compound, system, theory, adsorption-induced vacuum level shift [eV]
Si2H6 adsorbed on a free monolayer of WS2, "coverage 0.72 per nm², intact", r2SCAN+rVV10, -0.01